| compound | symmetry | case | functional | result | expt. |
|---|---|---|---|---|---|
| Nb1 Sn1 Zr2 | P4/mmm, #123 | 119Sn Mössbauer spectrum | r2SCAN | δ(Sn) relative to CaSnO3 or SnO2 1.67 mm/s; quadrupole splitting (QS) at the Sn site 0.46 mm/s; Sn-site Vzz -5.57 ×10²¹ V/m²; asymmetry parameter η of the Sn EFG tensor 0.00 | - |
| Fe5GaGe2 | I4/mmm | - | r2SCAN | magnetic moment 1.68 Bohr magnetons per atom | - |
| FeHC5O4 | C2/m, #12 | - | r2SCAN | current spin polarisation P -100 % | - |
| C2 N1 Ti6 | P42/mnm, #136 | - | r2SCAN | average interband dielectric loss factor ε″ over the 800–2500 nm band 21 | - |
| Cr1 Zn8 | I4/mmm, #139 | - | r2SCAN | closest Zn–Zn contact distance 2.68 angstrom; dNN(Cr–Zn) 2.73 angstrom | - |
| Ba4 Bi1 Sn1 | I41/amd, #141 | 119Sn Mössbauer spectrum | r2SCAN | δ(Sn) relative to CaSnO3 or SnO2 1.88 mm/s; quadrupole splitting (QS) at the Sn site -0.02 mm/s | - |
| Co1 Cu1 N1 Ni2 | P4/mmm, #123 | - | r2SCAN | R at λ = 450 nm 33 %; R at λ = 550 nm 44 %; R at λ = 633 nm 48 %; R at λ = 650 nm 49 % | - |
| Bi2 La4 P1 Se1 | P2/m, #10 | - | r²SCAN+rVV10 | absorption cross section per unit volume of a small sphere in water from 400 to 700 nm 11 μm²/μm³; absorption cross section per unit volume of a small sphere in water from 700 to 1350 nm 4.7 μm²/μm³ | - |
| manganese orthostannate | Imma, #74 | - | r²SCAN+U | K/μ 2.75; speed of sound (longitudinal) 6.22 km s⁻¹; S-wave velocity VS 3.08 km s⁻¹; Debye sound velocity vD 3.46 km s⁻¹; Debye temperature 442 K; minimum lattice thermal conductivity 1.3 W/(m K) | Mn2SnO4 (spinel, Fd-3m): longitudinal speed of sound = 5.99 km/s (polycrystal), transverse speed of sound = 3.1 km/s (polycrystal) |
| Cl1 In2 Te1 | Pmmn, #59 | - | r²SCAN+rVV10 | DOS-weighted average of E − EF over occupied Te 5p states -3.06 eV; per-atom electron population of the occupied Cl(3p) states 5.4; DOS-weighted average of E − EF over occupied Cl 3p states -4.11 eV | - |
| Au5 Mg1 | C2/m, #12 | - | r2SCAN | resistivity × MFP, worst axis 11.5 ×10⁻¹⁶ Ω m² | - |
| Hg1 Tl1 Y1 | P-3m1, #164 | - | r2SCAN | electronic density of states at the Fermi level N(EF) 0.17 per eV per atom | - |